[GGA-PBEsol] tetragonal Ba₂PbWO₆ (space group #87): theoretical band gap Eg = 1.9 eV
[GGA-PBE] orthorhombic Zr₂NbN₃ (space group #71): theoretical band gap Eg = 0.0 eV
[HSE06@PBE] monoclinic HfGeSi₄N₈ (space group #6), (001) plane strained biaxially by +1.2%: theoretical band gap Eg = 4.3 eV
[HSE] BiSbTe₃, nanosheet: theoretical band gap Eg = 1.2 eV
[DFT-LDA] Cu2Sb (space group P4/nmm), +0.75% biaxial strain in the (001) plane: theoretical band gap Eg = 0.0 eV; vs observed: unstrained Cu2Sb (P4/nmm): band gap = 0 eV (a metal, no gap)
[TPSS] Nb2MoSi6 (space group C222): theoretical band gap Eg = 0.0 eV
[GGA-PBE] 4H-Ge, (0001) plane strained biaxially by +4.5%: theoretical band gap Eg = 0.0 eV
[GGA-PBE] tetragonal Pb₂TiSnO₆ (space group #123), at 15 GPa: theoretical band gap Eg = 1.8 eV
[GGA-PBE] tetragonal InBSb₂ (space group #115), (001) plane strained biaxially by +2%: theoretical band gap Eg = 0.0 eV
[PBE0@PBE] monoclinic Li₆SiMoO₈ (space group #6), +3% biaxial strain in (001), no Poisson relaxation: theoretical band gap Eg = 5.4 eV
[TPSS] cubic NaH (space group #225), uniaxial strain ε = -1.2% along [001]: theoretical band gap Eg = 4.2 eV
[WC] Na3As-type Na₃Sb: theoretical band gap Eg = 0.4 eV; vs observed: band gap = 1.1 eV (α)